a free-standing (101) film of 8 cation layers cut from polar orthorhombic (Pca21) ZrO2, polar axis c, with 3 NH3 taken up on each face per 37 Å² cell by PBEsol on r2SCAN+rVV10 geometries (remark: not checked against measurements; includes the effect of the field from its faces' net charge; it may have no barrier to the lower form; only metastable) → surface excess energy per unit area relative to the parent crystal and gaseous NH3 at 0 K, averaged over both sides 0.525 J/m², E_rel w.r.t. monoclinic P21/c bulk and NH3(g) at 0 K 204.3 meV per cation, energy of adsorption on the initially bare film, per NH3 (negative when energetically favoured) -0.971 eV